Crystal	Symmetry	System	Method	Result
orthorhombic Ti-Ir compound TiIr$_{2}$	Cmmm	(010) slab, 5.9 Å film	PBEsol+DMFT	largest paramagnetic-state d-shell local moment at long times 0.073 Bohr magnetons; largest unscreened (instantaneous) d-shell local moment 1.568 Bohr magnetons; mass enhancement factor 1.046
tetragonal Fe-Pt compound Fe$_{3}$Pt$_{2}$	I4/mmm	(001) slab, 9.2 Å film	PBEsol+DMFT	largest paramagnetic-state d-shell local moment at long times 2.920 Bohr magnetons; largest unscreened (instantaneous) d-shell local moment 3.008 Bohr magnetons
trigonal Fe-Co-Pt compound Fe$_{3}$Co$_{2}$Pt	P$\bar{3}$m1	-	PBEsol+DMFT	largest paramagnetic-state d-shell local moment at long times 2.471 Bohr magnetons; largest unscreened (instantaneous) d-shell local moment 2.723 Bohr magnetons
hexagonal cobalt nickel germanide (CoNi$_{13}$Ge$_{2}$)	P$\bar{6}$m2	-	PBEsol+DMFT	largest paramagnetic-state d-shell local moment at long times 1.222 Bohr magnetons; largest unscreened (instantaneous) d-shell local moment 1.735 Bohr magnetons
rhombohedral Co-Pd-Ni compound CoPd$_{2}$Ni$_{5}$	R3m	-	PBEsol+DMFT	largest paramagnetic-state d-shell local moment at long times 1.480 Bohr magnetons; largest unscreened (instantaneous) d-shell local moment 1.855 Bohr magnetons
VSe2	Cmcm	-	PBEsol+DMFT	largest paramagnetic-state d-shell local moment at long times 0.661 Bohr magnetons; largest unscreened (instantaneous) d-shell local moment 1.897 Bohr magnetons; mass enhancement factor 1.721
HfTiV2Se8	C2/m	sheet, 2 layers	PBEsol+DMFT	largest paramagnetic-state d-shell local moment at long times 1.018 Bohr magnetons; largest unscreened (instantaneous) d-shell local moment 2.003 Bohr magnetons; mass enhancement factor 1.851
hexagonal Fe-Pt compound FePt$_{5}$	P$\bar{6}$2m	-	PBEsol+DMFT	largest paramagnetic-state d-shell local moment at long times 2.975 Bohr magnetons; largest unscreened (instantaneous) d-shell local moment 3.103 Bohr magnetons